{"formula": "bcc Sn", "sg": "Im-3m", "xc": "CHGNet 0.3.0 (machine-learned potential)", "energy relative to the diamond cubic phase [meV atom⁻¹]": -91.91}